First-principles data

RPBE + transition-state theory with r2SCAN vibrations gives the Rh adatom on fcc Rh(100) (ideal cut) (remark: the same calculation in r2SCAN missed its lab check) a log10 of the defect's own diffusion coefficient in cm²/s at 300 °C of -10.4, a log10 of the surface mass-transport diffusivity δD in cm³/s at 100 °C of -30.6, a log10 of the surface mass-transport diffusivity δD in cm³/s at 300 °C of -23.4 and a log10 of the surface mass-transport diffusivity δD in cm³/s at 400 °C of -21.4.

r2SCAN + transition-state theory with r2SCAN vibrations gives an aluminum vacancy in cubic RhAl (Pm-3m) (remark: this method missed its lab check on diffusion in compounds) a log10 of the defect's own diffusion coefficient in cm²/s at 300 °C of -20.7.

RPBE + transition-state theory with r2SCAN vibrations gives a silicon vacancy in orthorhombic IrSi (Pnma) (remark: the same calculation in r2SCAN missed its lab check on diffusion in compounds; the perfect crystal would probably distort at 0 K; a lower path may exist; the crystal distorts easily, so it may depend on the cell; an unusually small prefactor, for which the harmonic approximation is untested) a log10 of the defect's own diffusion coefficient in cm²/s at 300 °C (along a) of -15.8.

PBEsol + transition-state theory with r2SCAN vibrations predicts that V_Al on Al-terminated P21/m AuAl(001) (ideal cut, lowest-energy termination, cell with β = 92°) (remark: the same calculation in r2SCAN missed its lab check on pure metals' adatoms; its lowest form is 2 × Al vacancy plus Al on Au's site plus Au on Al's site plus Al adatom; a lower form of the defect may exist; may depend on the cell's size; this ideal face wouldn't be stable in equilibrium) has a log10 of the defect's own diffusion coefficient in cm²/s at 300 °C (along [010]) of -5.6.

r2SCAN + transition-state theory with r2SCAN vibrations gives V_Ni–V_Si complex in orthorhombic Ni2Si (Pnma) (remark: this method missed its lab check on diffusion in compounds; a lower path may exist) a log10 of the defect's own diffusion coefficient in cm²/s at 300 °C (along a) of -11.7.

r2SCAN + transition-state theory with r2SCAN vibrations gives a rhodium self-interstitial in orthorhombic Rh2Si (Pnma) (remark: this method missed its lab check on diffusion in compounds) a log10 of the defect's own diffusion coefficient in cm²/s at 300 °C (along a) of -6.8.

PBEsol + transition-state theory with r2SCAN vibrations gives the Al adatom on Al-terminated CsCl-type ScAl(100) (ideal cut, lowest-energy termination) (remark: the same calculation in r2SCAN missed its lab check on pure metals' adatoms) a log10 of the defect's own diffusion coefficient in cm²/s at 300 °C of -4.9, a log10 of the surface mass-transport diffusivity δD in cm³/s at 100 °C (stoichiometric crystal) of -26.6, a log10 of the surface mass-transport diffusivity δD in cm³/s at 300 °C (stoichiometric crystal) of -20.3 and a log10 of the surface mass-transport diffusivity δD in cm³/s at 400 °C (stoichiometric crystal) of -18.6.

PBEsol + transition-state theory with r2SCAN vibrations predicts that the silicon vacancy on the silicon-terminated (112) face of LaSi2 in the ThSi2 structure (ideal cut, lowest-energy termination) (remark: the same calculation in r2SCAN missed its lab check on pure metals' adatoms; a lower path may exist; this ideal face wouldn't be stable in equilibrium) has a log10 of the defect's own diffusion coefficient in cm²/s at 300 °C (along [-110]) of -31.4, a log10 of the surface mass-transport diffusivity δD in cm³/s at 100 °C (along [-110], stoichiometric crystal) of -69.1, a log10 of the surface mass-transport diffusivity δD in cm³/s at 300 °C (along [-110], stoichiometric crystal) of -47.9 and a log10 of the surface mass-transport diffusivity δD in cm³/s at 400 °C (along [-110], stoichiometric crystal) of -41.9.

PBEsol + transition-state theory with r2SCAN vibrations gives a surface Al vacancy on Al/Hf-terminated HfAl(001) (CrB structure) (ideal cut) (remark: the same calculation in r2SCAN missed its lab check on pure metals' adatoms; this ideal face wouldn't be stable in equilibrium) a log10 of the defect's own diffusion coefficient in cm²/s at 300 °C (along [100]) of -8.0, a log10 of the surface mass-transport diffusivity δD in cm³/s at 100 °C (along [100], stoichiometric crystal) of -31.1, a log10 of the surface mass-transport diffusivity δD in cm³/s at 300 °C (along [100], stoichiometric crystal) of -23.8 and a log10 of the surface mass-transport diffusivity δD in cm³/s at 400 °C (along [100], stoichiometric crystal) of -21.8.

r2SCAN + transition-state theory with r2SCAN vibrations predicts that Zr(ads) on the CrB-type ZrSi(001) surface (Si/Zr termination) (ideal cut) (remark: this method missed its lab check on pure metals' adatoms; its lowest form is Zr on Si's site plus Si adatom; uses lower magnetic states in which it wasn't relaxed; this ideal face wouldn't be stable in equilibrium) has a log10 of the defect's own diffusion coefficient in cm²/s at 300 °C (across [100]) of -22.1, a log10 of the surface mass-transport diffusivity δD in cm³/s at 100 °C (across [100], stoichiometric crystal) of -62.9, a log10 of the surface mass-transport diffusivity δD in cm³/s at 300 °C (across [100], stoichiometric crystal) of -43.5 and a log10 of the surface mass-transport diffusivity δD in cm³/s at 400 °C (across [100], stoichiometric crystal) of -38.2.

PBEsol + transition-state theory with r2SCAN vibrations gives an aluminum self-interstitial in orthorhombic Al3Ni (Pnma) (remark: the same calculation in r2SCAN missed its lab check on diffusion in compounds; its lowest form is Al on Ni's site plus Ni interstitial) a log10 of the defect's own diffusion coefficient in cm²/s at 300 °C (along b) of -6.2.

RPBE + transition-state theory with r2SCAN vibrations gives Zr-Si divacancy in Zr2Si (I4/mcm) (remark: the same calculation in r2SCAN missed its lab check on diffusion in compounds; its lowest form is 2 × Si vacancy plus Si on Zr's site; a lower path may exist) a log10 of the defect's own diffusion coefficient in cm²/s at 300 °C (in the basal plane) of -15.2.